First-principles data

Q: What does HSE06 give for the $\mathrm{Ba_{Hf}}$–$\mathrm{Ti_{Hf}}$ center in m-HfO$_{2}$ (lowest-energy structure taken separately for each charge) (remark: the supercell may bias an open shell's anisotropy; not checked against measurements)?
A: The (-2/-3) charge transition level above the VBM at -1.5% hydrostatic volume change is 4.560 eV, the (-2/-3) charge transition level above the VBM at +1.5% hydrostatic volume change is 4.425 eV, the CTL (-2/-3) referenced to the valence band edge, -2% in-plane biaxial strain on (001) is 4.748 eV, the CTL (-2/-3) referenced to the valence band edge, +2% in-plane biaxial strain on (001) is 4.280 eV, the Fermi level above E$_{V}$ at which the stable charge state changes between -2 and -3, at -1% strain under uniaxial stress along [100] is 4.562 eV and the Fermi level above E$_{V}$ at which the stable charge state changes between -2 and -3, at +1% strain under uniaxial stress along [100] is 4.427 eV.

Task: estimate the HSE06 result for $\mathrm{Mo_{Ga}}$ in zinc-blende GaAs (lowest-energy structure taken separately for each charge) (remark: the spin is unsure).
Answer: (+1/0) charge transition level above the VBM at -1.5% hydrostatic volume change 0.789 eV, (+1/0) charge transition level above the VBM at +1.5% hydrostatic volume change 0.818 eV, ε(+1/0) − E$_{VBM}$ at -2% (001) biaxial strain, lowest-energy orientation 0.673 eV, ε(+1/0) − E$_{VBM}$ at +2% (001) biaxial strain, lowest-energy orientation 0.670 eV, (+1/0) charge transition level above the VBM at -1% strain under uniaxial stress along [110], most favorable defect orientation 0.733 eV and (+1/0) charge transition level above the VBM at +1% strain under uniaxial stress along [110], most favorable defect orientation 0.772 eV